RbCuSeTe2 (C2/c); r²SCAN; mean distance between the copper site and the 2 closest atoms: 2.563 Å